Simulation summary

At the r2SCAN+rVV10 level, ScGaI4 [C2/m] shows a hull distance of 60 meV per atom, an energy of cohesion of 3.20 eV/atom, a crystal density of 4.64 g cm⁻³ and a formation energy E_f calculated with spin–orbit coupling (SOC) of -1.006 eV/atom.